Calculated properties

With r2SCAN, we obtain for Ta2W2O11 [C2] a largest electronic linear electro-optic coefficient r^el of 1.63 pm/V.
With r2SCAN, we obtain for Ba2Cu2TeSF2 [P4mm] a largest electronic linear electro-optic coefficient r^el of 0.70 pm/V.
With r2SCAN and r2SCAN+rVV10, we obtain for Ba4SnS5 [I4] a largest electronic linear electro-optic coefficient r^el of 0.99 pm/V.
With r2SCAN, we obtain for Bi3GaO6 [Cmc2_1] a largest electronic linear electro-optic coefficient r^el of 0.81 pm/V.